{"formula": "monoclinic Sc5Al3N8", "sg": "P2/m", "case": "Pm order with 46% unlike pairs", "xc": "optB88-vdW", "remark": "doubtful: it includes the strain energy of another functional's geometry", "enthalpy of formation [eV per atom]": -1.9}
{"formula": "orthorhombic TiTa2Si6", "sg": "C222", "xc": "r2SCAN", "remark": "doubtful: it includes the strain energy of another functional's geometry", "enthalpy of formation [eV per atom]": -0.5}
{"formula": "rhombohedral In3AlO6", "sg": "R-3", "case": "R3 order with 12% unlike pairs", "xc": "PBEsol", "enthalpy of formation [eV per atom]": -2.0}
{"formula": "monoclinic IrPdNi2Si4", "sg": "Pm", "xc": "PBEsol", "enthalpy of formation [eV per atom]": -0.6}
{"formula": "rhombohedral PbZn4S5", "sg": "R3m", "xc": "PET-OMAD-S+D3(BJ) (machine-learned potential)", "enthalpy of formation [eV per atom]": -0.7}
{"formula": "trigonal InGaAs2", "sg": "P3m1", "xc": "MS2", "remark": "doubtful: it includes the strain energy of another functional's geometry", "enthalpy of formation [eV per atom]": -0.3}
{"formula": "L11 NiCu", "xc": "PBE", "remark": "doubtful: it includes the strain energy of another functional's geometry", "enthalpy of formation [eV per atom]": 0.0}
{"formula": "monoclinic Ga3AlB2N6", "sg": "Cm", "xc": "r2SCAN", "remark": "doubtful: it includes the strain energy of another functional's geometry", "enthalpy of formation [eV per atom]": -0.4}
{"formula": "tetragonal SrCaO2", "sg": "P4/mmm", "xc": "PBEsol", "enthalpy of formation [eV per atom]": -2.9}
{"formula": "tetragonal Sr2ZrNbO6", "sg": "P4/mmm", "xc": "PBEsol", "remark": "doubtful: it includes the strain energy of another functional's geometry", "enthalpy of formation [eV per atom]": -3.1}
{"formula": "trigonal GePb3C3Sn", "sg": "P3m1", "xc": "r2SCAN", "remark": "doubtful: it includes the strain energy of another functional's geometry", "enthalpy of formation [eV per atom]": 1.1}
{"formula": "cubic lead titanium oxide", "sg": "Pm-3m", "xc": "TPSS", "remark": "doubtful: it includes the strain energy of another functional's geometry", "enthalpy of formation [eV per atom]": -2.4, "experiment": "PbTiO3 (macedonite, P4mm): formation enthalpy -1198.7 kJ/mol (298.15 K)"}
{"formula": "orthorhombic WPtS2Se2", "sg": "Imm2", "xc": "r2SCAN", "remark": "doubtful: it includes the strain energy of another functional's geometry", "enthalpy of formation [eV per atom]": -0.4}
{"formula": "tetragonal HfNiSi2", "sg": "P4/mmm", "xc": "LAK", "enthalpy of formation [eV per atom]": -0.3}
{"formula": "rhombohedral Cr2CN", "sg": "R-3m", "case": "spins ferromagnetic", "xc": "PBEsol", "enthalpy of formation [eV per atom]": -0.2}
{"formula": "quadruple perovskite calcium copper ruthenate", "xc": "MACE-MPA-0 (machine-learned potential)", "enthalpy of formation [eV per atom]": -1.2}
{"formula": "monoclinic Ta2HfW2C5", "sg": "C2/m", "xc": "r2SCAN", "enthalpy of formation [eV per atom]": -0.5}
{"formula": "trigonal Zn3SeTe2", "sg": "P3m1", "xc": "PET-OMAD-S (machine-learned potential)", "enthalpy of formation [eV per atom]": -0.5}
{"formula": "orthorhombic TaW3", "sg": "Ama2", "xc": "PBEsol", "remark": "doubtful: it includes the strain energy of another functional's geometry", "enthalpy of formation [eV per atom]": 0.1}
{"formula": "tetragonal KLaTiO4", "sg": "I4mm", "xc": "SevenNet-l3i5 (machine-learned potential)", "enthalpy of formation [eV per atom]": -2.9}
{"formula": "trigonal Hg2SSe", "sg": "P3m1", "xc": "PBEsol", "enthalpy of formation [eV per atom]": -0.2}
{"formula": "orthorhombic TaTi2NbO8", "sg": "Pmmm", "xc": "PBEsol", "remark": "doubtful", "enthalpy of formation [eV per atom]": -2.9}
{"formula": "ZnSnN2", "sg": "R3m", "xc": "PBE+D3", "remark": "doubtful: it includes the strain energy of another functional's geometry", "enthalpy of formation [eV per atom]": 0.1}
{"formula": "TiCoCuAl", "sg": "P4mm", "xc": "PBEsol", "remark": "doubtful: it includes the strain energy of another functional's geometry", "enthalpy of formation [eV per atom]": -0.4}